Simulation summary

According to r2SCAN, SnGaSr2S5 (space group Cmc2_1) has a ⟨V_Bader⟩(Sr) of 18.8 Å³, a ⟨V_Bader⟩(Ga) of 12.4 Å³, a ⟨V_Bader⟩(Sn) of 18.3 Å³ and a ⟨V_Bader⟩(S) of 29.3 Å³. At the r²SCAN+rVV10 level, GaSbS3 (space group P21/c) shows a ⟨V_Bader⟩(Ga) of 11.2 Å³, a ⟨V_Bader⟩(Sb) of 25.8 Å³ and a ⟨V_Bader⟩(S) of 27.6 Å³. At the r2SCAN level, Hf2Ta4C3P3 (space group C2/c) shows a ⟨V_Bader⟩(Hf) of 11.6 Å³, a ⟨V_Bader⟩(Ta) of 12.3 Å³, a ⟨V_Bader⟩(C) of 12.4 Å³ and a ⟨V_Bader⟩(P) of 19.1 Å³. At the r²SCAN+U level, CrAuO2 (space group R-3m) shows a ⟨V_Bader⟩(Au) of 19.0 Å³, a ⟨V_Bader⟩(Cr) of 7.8 Å³ and a ⟨V_Bader⟩(O) of 10.7 Å³. At the r²SCAN+rVV10 level, Bi2KCs2Cl9 (space group P321) shows a ⟨V_Bader⟩(Cs) of 38.9 Å³, a ⟨V_Bader⟩(K) of 25.1 Å³, a ⟨V_Bader⟩(Bi) of 20.2 Å³ and a ⟨V_Bader⟩(Cl) of 34.7 Å³. According to r2SCAN, Ir3NiSi2 (space group P-4m2) has a ⟨V_Bader⟩(Ni) of 11.9 Å³, a ⟨V_Bader⟩(Ir) of 19.6 Å³ and a ⟨V_Bader⟩(Si) of 7.1 Å³. According to r2SCAN, Sr2IrCuC (space group P4/mmm) has a ⟨V_Bader⟩(Sr) of 19.5 Å³, a ⟨V_Bader⟩(Ir) of 30.3 Å³, a ⟨V_Bader⟩(Cu) of 31.4 Å³ and a ⟨V_Bader⟩(C) of 13.6 Å³. According to r2SCAN, YZnIn (space group P63mc) has a ⟨V_Bader⟩(Y) of 17.2 Å³, a ⟨V_Bader⟩(Zn) of 21.5 Å³ and a ⟨V_Bader⟩(In) of 29.1 Å³. According to r2SCAN, Zn2PtHf (space group Cmcm) has a ⟨V_Bader⟩(Hf) of 14.7 Å³, a ⟨V_Bader⟩(Pt) of 22.9 Å³ and a ⟨V_Bader⟩(Zn) of 13.9 Å³. According to r²SCAN+U+rVV10, NiS2O6 (space group R3) has a ⟨V_Bader⟩(Ni) of 9.5 Å³, a ⟨V_Bader⟩(S) of 5.2 Å³ and a ⟨V_Bader⟩(O) of 15.4 Å³. According to r2SCAN, Mo2Sc5C7 (space group Cmmm) has a ⟨V_Bader⟩(Sc) of 10.2 Å³, a ⟨V_Bader⟩(Mo) of 16.2 Å³ and a ⟨V_Bader⟩(C) of 13.2 Å³. According to r²SCAN+rVV10, Eu4Sb2O (space group I4/mmm) has a ⟨V_Bader⟩(Eu) of 21.5 Å³, a ⟨V_Bader⟩(Sb) of 48.0 Å³ and a ⟨V_Bader⟩(O) of 13.9 Å³.